PBEsol+D3 predicts that In4Se3S (space group C2/m) has a formation energy of -0.55 eV/atom.